First-principles data

formula  space group  functional  theoretical minimum direct band gap [eV]  hole effective mass (harmonic mean over directions) [m_0]
sodium copper selenide (NaCuSe)  P6₃/mmc, hexagonal  DFT-HSE06  1.151  0.255